Calculated properties

According to an independent-particle absorption spectrum (r2SCAN, shifted to HSE06's gap), chalcopyrite CuBS2 has a theoretical maximum solar cell efficiency for a film 50 nm thick of 0.4 % and a theoretical absorption onset relative to the band gap of 0.59 eV.
According to an independent-particle absorption spectrum (r2SCAN, shifted to HSE06's gap), LiAlTe2 [I-42d] has a theoretical maximum solar cell efficiency for a film 50 nm thick of 0.3 % and a theoretical absorption onset relative to the band gap of 0.51 eV.
At the an independent-particle absorption spectrum (r2SCAN, shifted to HSE06's gap) level, Ca3In2O6 [Pmc21, No. 26] shows a theoretical maximum solar cell efficiency for a film 50 nm thick of 0.0 % and a theoretical absorption onset relative to the band gap of 0.29 eV.